1. RuFeP4 [P2/m], (110) slab, slab thickness = 4.9 Å: DFT-PBEsol surface energy 1.02 J/m²
2. Pd2Ni [I4/mmm], (100) slab, slab thickness = 4.1 Å: DFT-PBEsol surface energy 2.13 J/m²
3. TaTe2Br2 [C2/m], (010) slab, slab thickness = 12.5 Å: DFT-HSE06 (remark: doubtful: it includes the strain energy of another functional's geometry) surface energy -0.06 J/m²
4. trirutile WV2O6, (001) slab, slab thickness = 17.2 Å: DFT-r2SCAN (remark: doubtful: it includes the strain energy of another functional's geometry) surface energy 1.74 J/m²
5. imiterite (Ag2HgS2), (010) slab, slab thickness = 15.7 Å: PET-MAD-S 1.6+D3(BJ) (machine-learned potential) surface energy 0.65 J/m²
6. Hf2CN [P4/nmm], (100) slab, slab thickness = 8.0 Å: DFT-PBEsol surface energy 3.52 J/m²
7. Hf2CrRh [P4/mmm], (110) slab, slab thickness = 4.5 Å: DFT-PBEsol surface energy 2.11 J/m²
8. CoNiCu3 [R3m], (11-20) slab, slab thickness = 3.7 Å: EAM (force field) surface energy 1.92 J/m²
9. NaPSe3 [C2/m], (110) slab, slab thickness = 12.0 Å: DFT-HSE06 surface energy 0.09 J/m²
10. Ba3Zn4Ge2 [C2/m], (110) slab, slab thickness = 16.5 Å: DFT-PBEsol surface energy 0.83 J/m²
11. Ti3VC2Sb2 [P3m1], (11-20) slab, slab thickness = 8.0 Å: TM (remark: doubtful: it includes the strain energy of another functional's geometry) surface energy 2.14 J/m²
12. YPt2In [P2_1/m], (010) slab, slab thickness = 8.7 Å: DFT-r2SCAN surface energy 1.39 J/m²